triclinic Ba<sub>2</sub>BiZrO<sub>6</sub> (P-1), (021) slab, outermost layer O, subsurface O and O by r2SCAN meta-GGA => azimuthally averaged tensile surface stress 1.4 N/m
orthorhombic TmAu<sub>3</sub> (Pmmn), (010) slab, outermost layer a half layer of Au, subsurface TmAu by r2SCAN meta-GGA => azimuthally averaged tensile surface stress 1.0 N/m
Sr2PdAuIn4 (Amm2), (100) surface, ending in half a plane of SrAu over In by r2SCAN meta-GGA => azimuthally averaged tensile surface stress 0.9 N/m
cubic ScMg<sub>2</sub>Ag (F-43m), (110) slab, outermost layer ScMg<sub>2</sub>Ag, subsurface ScMg<sub>2</sub>Ag by r2SCAN meta-GGA => azimuthally averaged tensile surface stress 0.8 N/m
SrCaPd2Sn4 (Amm2), (010) surface, ending in SrCaPd2Sn4 over SrCaPd2Sn4 by r2SCAN meta-GGA => azimuthally averaged tensile surface stress 1.4 N/m
Zr2Fe3Ge (P63/mmc), (10-12) surface, ending in Zr over 2 Fe, Zr and Fe by r2SCAN meta-GGA => azimuthally averaged tensile surface stress 1.2 N/m
orthorhombic Y<sub>3</sub>Zn<sub>4</sub>Ga<sub>4</sub> (Immm), (121) slab, outermost layer Zn, subsurface Ga by r2SCAN meta-GGA => azimuthally averaged tensile surface stress 1.1 N/m
hexagonal Nb<sub>3</sub>VS<sub>6</sub> (P6<sub>3</sub>22), (10-10) slab, outermost layer a half layer of Nb<sub>2</sub>S<sub>4</sub>, subsurface Nb<sub>2</sub>VS<sub>4</sub> by r2SCAN meta-GGA => azimuthally averaged tensile surface stress 0.1 N/m
Bi2O2Te (I4/mmm), (001) surface, ending in half a plane of Te over Bi by r2SCAN meta-GGA => azimuthally averaged tensile surface stress 0.2 N/m
tetragonal BaSr<sub>2</sub>AlO<sub>4</sub>F (I4/mcm), (112) slab, outermost layer a half layer of Ba<sub>2</sub>Sr<sub>2</sub>O<sub>2</sub>, subsurface 2 O by r2SCAN meta-GGA => azimuthally averaged tensile surface stress 0.1 N/m
monoclinic La<sub>2</sub>AgSn<sub>2</sub> (C2/m), (001) slab, outermost layer Sn, subsurface Ag by r2SCAN meta-GGA => azimuthally averaged tensile surface stress 1.4 N/m
Zr3TiN4 (R-3m), (01-12) surface, ending in half a plane of N over half a plane of Zr, half a plane of N and ZrTi by r2SCAN meta-GGA => azimuthally averaged tensile surface stress 1.6 N/m
Ti2BN (Cmcm), (110) surface, ending in Ti over N, Ti and B by r2SCAN meta-GGA => azimuthally averaged tensile surface stress -0.2 N/m
monoclinic Hf<sub>2</sub>Ti<sub>2</sub>N<sub>3</sub> (C2/m), (100) slab, outermost layer a half layer of N, subsurface Hf by r2SCAN meta-GGA => azimuthally averaged tensile surface stress 0.1 N/m
triclinic NdCuW<sub>2</sub>O<sub>8</sub> (P-1), (001) slab, outermost layer a half layer of Cu, subsurface O by r2SCAN meta-GGA (remark: 4f levels left out) => azimuthally averaged tensile surface stress -0.4 N/m
orthorhombic Y<sub>6</sub>PdTe<sub>2</sub> (Pnma), (101) slab, outermost layer Y, subsurface Y and Y by r2SCAN+rVV10 => azimuthally averaged tensile surface stress 1.0 N/m